{"formula": "(0001) Ir2Rh surface", "sg": "#164", "case": "13.2 Å thick film", "xc": "PET-OMAD-S (machine-learned potential)", "γ_surf [J m⁻²]": 2.6}
{"formula": "(100) BaPdSn3 surface", "sg": "#107", "case": "4.9 Å thick film", "xc": "BEEF-vdW", "remark": "doubtful: it includes the strain energy of another functional's geometry", "γ_surf [J m⁻²]": 0.6}
{"formula": "Ti2VN3", "sg": "P21/m", "case": "(010) surface, 7.4 Å film", "xc": "PET-OMAD-S (machine-learned potential)", "γ_surf [J m⁻²]": 2.8}
{"formula": "(100) B3N2As surface", "sg": "#119", "case": "4.2 Å thick film", "xc": "r2SCAN", "γ_surf [J m⁻²]": 1.0}
{"formula": "Ti4GaGeN2", "sg": "P-6m2", "case": "(11-20) surface, 7.5 Å film", "xc": "r2SCAN", "γ_surf [J m⁻²]": 2.1}
{"formula": "(11-20) GaAlNP surface", "sg": "#156", "case": "3.5 Å thick film", "xc": "PBEsol", "γ_surf [J m⁻²]": 0.4}
{"formula": "(001) KGaSe2 surface", "sg": "#15", "case": "16.1 Å thick film", "xc": "SCAN+rVV10", "remark": "doubtful: it includes the strain energy of another functional's geometry", "γ_surf [J m⁻²]": 0.4}
{"formula": "Cs2PdI2Cl4", "sg": "I4/mmm", "case": "(100) surface, 12.1 Å film", "xc": "r2SCAN", "γ_surf [J m⁻²]": 0.2}
{"formula": "(100) Pb4SnSe5 surface", "sg": "#12", "case": "12.4 Å thick film", "xc": "HSE12", "remark": "doubtful: it includes the strain energy of another functional's geometry", "γ_surf [J m⁻²]": 0.3}
{"formula": "Mg2Cd3Se2Te3", "sg": "Cm", "case": "(010) surface, 4.5 Å film", "xc": "PBEsol", "γ_surf [J m⁻²]": 0.3}
{"formula": "(100) Ta3Mo surface", "sg": "#12", "case": "9.2 Å thick film", "xc": "HSE06", "remark": "doubtful: it includes the strain energy of another functional's geometry", "γ_surf [J m⁻²]": 2.8}
{"formula": "NbPt6Ni2", "sg": "C2/m", "case": "(001) surface, 11.5 Å film", "xc": "MACE-MPA-0 (machine-learned potential)", "γ_surf [J m⁻²]": 1.7}
{"formula": "Sc2SbSe", "sg": "P-6m2", "case": "(11-20) surface, 9.8 Å film", "xc": "PET-OMat-S (machine-learned potential)", "γ_surf [J m⁻²]": 0.8}
{"formula": "(11-20) Sr2SbBr surface", "sg": "#166", "case": "11.9 Å thick film", "xc": "LDA", "remark": "doubtful: it includes the strain energy of another functional's geometry", "γ_surf [J m⁻²]": 0.6}
{"formula": "(110) IrPt4Ni5 surface", "sg": "#123", "case": "7.6 Å thick film", "xc": "PBEsol", "γ_surf [J m⁻²]": 2.6}
{"formula": "(100) YRh2Zn2 surface", "sg": "#127", "case": "14.4 Å thick film", "xc": "HSE12", "remark": "doubtful: it includes the strain energy of another functional's geometry", "γ_surf [J m⁻²]": 1.8}